Simulation summary

[r2SCAN-D4/SMD//B3LYP-D4 with no outer waters] formation of [Fe(C2O4)2(H2O)2]⁻ from [Fe(C2O4)(H2O)4]⁺ and C2O4²⁻ in aqueous solution with release of 2 H2O, ligand, in any protonation state: oxalate (remark: the same calculation in ωB97M-V/SMD missed its lab check; the method's mean absolute error on like measurements is 8.8 log units): log stability constant (log₁₀ K) at 25 °C = 21.0